First-principles data

With r²SCAN+rVV10, we obtain for Pd7Se2 (space group #14) a magnetic moment of 0.00 μB/atom.